Simulation summary

| crystal | space group | system | theory | remark | result |
|---|---|---|---|---|---|
| (0 0 1)-oriented InRuO4 surface | P2/c | 7.8 Å thick film | HSEsol | not the ground state | IP 6.70 eV |
| Ga2Mg2S5 | P-3m1 | - | TASK | - | hole effective mass (harmonic mean over directions) 0.947 m₀ |
| VWS3Se | P3m1 | - | GAM | - | density of states within about 0.4 eV of the Fermi energy 0.218 states/eV per atom; spin polarisation in the vicinity of the Fermi level -46.93 %; maximum site-projected spin moment 1.024 μ_B |
| Ni2LaMgSi2 | C2/m | Co(Ni) center, 1 out of 8 | HSE06 | - | density of states within about 0.4 eV of the Fermi energy 0.467 states/eV per atom |